Computed values

compound; space group; functional; calculated Eg [eV]
Sn₂LiN₃; #36; G0W0 with spin-orbit coupling; 2.10